{"formula": "Al4P3As", "sg": "#8", "xc": "PBE", "hole mass (harmonic mean over directions) [m_e]": 0.317}
{"formula": "Ge4SSe3", "sg": "P-1", "xc": "rev-vdW-DF2", "remark": "doubtful: the k-points may have missed a band edge, or a crossing of bands", "hole mass (harmonic mean over directions) [m_e]": 2.204}
{"formula": "HfSi4C5", "sg": "#82", "xc": "GLLB-SC", "hole mass (harmonic mean over directions) [m_e]": 1.398}
{"formula": "RbKCd2F6", "sg": "#225", "xc": "PW91", "remark": "doubtful", "hole mass (harmonic mean over directions) [m_e]": 0.921}
{"formula": "ZrPbSi2O8", "sg": "#44", "case": "at 5 GPa", "xc": "PBEsol", "hole mass (harmonic mean over directions) [m_e]": 1.647}
{"formula": "NaCl-type KI", "xc": "r2SCAN", "hole mass (harmonic mean over directions) [m_e]": 1.105, "melting point [K]": 864.5, "measured": "melting point 680 °C, or 953 K"}
{"formula": "Pb5SSe2Te2", "sg": "#160", "xc": "revTPSS", "hole mass (harmonic mean over directions) [m_e]": 0.127}
{"formula": "HfSeS", "sg": "#164", "case": "+3% biaxial strain in the (0001) plane", "xc": "r2SCAN+rVV10", "hole mass (harmonic mean over directions) [m_e]": 0.310, "energy relative to the unstrained cell [meV/atom]": 20.31, "mean in-plane stress, positive in tension [GPa]": 4.354}
{"formula": "Cs2InBiF6", "sg": "#225", "xc": "LDA", "hole mass (harmonic mean over directions) [m_e]": 0.251}
{"formula": "MgSn5O6", "sg": "Pm", "case": "at 5 GPa", "xc": "TPSS", "hole mass (harmonic mean over directions) [m_e]": 0.759}
{"formula": "BaPbO3", "sg": "Imma", "case": "-0.5% uniaxial strain along [100]", "xc": "r2SCAN", "remark": "doubtful: the gap is so narrow that the bands may be inverted", "hole mass (harmonic mean over directions) [m_e]": 0.642}
{"formula": "ScInAlN3", "sg": "#107", "xc": "PBE", "hole mass (harmonic mean over directions) [m_e]": 0.689}
{"formula": "WGeO4", "sg": "#52", "xc": "PBE", "remark": "doubtful", "hole mass (harmonic mean over directions) [m_e]": 2.981}
{"formula": "Tl3BrI2", "sg": "#123", "xc": "PBEsol", "remark": "doubtful", "hole mass (harmonic mean over directions) [m_e]": 0.317}
{"formula": "KCrP2O7", "sg": "#5", "case": "on the lattice of KCrAs2O7", "xc": "PBEsol", "remark": "doubtful", "hole mass (harmonic mean over directions) [m_e]": 5.927}
{"formula": "Cu2ClBr", "sg": "#156", "xc": "LDA", "hole mass (harmonic mean over directions) [m_e]": 0.495}
{"formula": "CsRbAgInF6", "sg": "#216", "xc": "PBEsol", "remark": "doubtful", "hole mass (harmonic mean over directions) [m_e]": 1.929}
{"formula": "B6N5P", "sg": "#8", "case": "-1% biaxial strain in the (010) plane", "xc": "r2SCAN+D3(BJ)-ATM", "hole mass (harmonic mean over directions) [m_e]": 0.336, "energy relative to the unstrained cell [meV/atom]": 3.716, "mean in-plane stress, positive in tension [GPa]": -8.951}
{"formula": "Li2TaSbO6", "sg": "#148", "xc": "LDA", "hole mass (harmonic mean over directions) [m_e]": 2.165}
{"formula": "Li6PAs", "sg": "P-6m2", "xc": "SCAN", "hole mass (harmonic mean over directions) [m_e]": 0.564}
{"formula": "HfZrSi2O8", "sg": "I-4m2", "case": "-2.4% uniaxial strain along [100], other dimensions held", "xc": "PBEsol", "hole mass (harmonic mean over directions) [m_e]": 2.117, "energy relative to the unstrained cell [meV/atom]": 9.282, "uniaxial stress, positive in tension [GPa]": -11.29}
{"formula": "In3GaTe2Se2", "case": "sheet, +2% uniaxial strain in its plane, at right angles to a shortest lattice vector, other dimensions held", "xc": "PBE+D3", "hole mass (harmonic mean over directions) [m_e]": 2.781}
{"formula": "TiSn2SiO8", "sg": "#156", "xc": "PW91", "hole mass (harmonic mean over directions) [m_e]": 2.770}
{"formula": "HfO2", "sg": "#29", "case": "-0.8% uniaxial strain along [010]", "xc": "SCAN", "hole mass (harmonic mean over directions) [m_e]": 2.013}